DFT results

formula  space group  system  functional  DOS near E_F (about ±0.2 eV) [states/eV per atom]
hexagonal titanium monoxide  #189  (10-10) slab, 11.6 Å thick film  LDA  0.633